DFT results

- Ba$_4$Cu$_3$Mn$_2$O$_4$S$_4$(0 2 1) in Ibam: r2SCAN meta-GGA E$_{vac}$ − E$_F$ 2.94 eV
- AgLa$_4$Te$_3$(1 0 $\bar{1}$) in P2/c: r2SCAN+rVV10 E$_{vac}$ − E$_F$ 2.95 eV
- Sc2GeTe in R-3m, (10-14) surface: r2SCAN+rVV10 E$_{vac}$ − E$_F$ 4.26 eV
- GaSc$_5$Te$_4$(1 1 0) in I4/m: r2SCAN+rVV10 E$_{vac}$ − E$_F$ 3.37 eV
- Fe$_4$GaMn(1 1 $\bar{1}$) in P$\bar{1}$: r2SCAN meta-GGA E$_{vac}$ − E$_F$ 4.15 eV
- OsZr$_3$(2 1 0) in I$\bar{4}$2m: r2SCAN meta-GGA E$_{vac}$ − E$_F$ 3.80 eV
- Co$_2$Fe$_8$Si(2 0 $\bar{1}$) in C2/m: r2SCAN meta-GGA E$_{vac}$ − E$_F$ 4.75 eV
- YNi3Si2 in Imma, (110) surface, no spin: r2SCAN meta-GGA E$_{vac}$ − E$_F$ 4.24 eV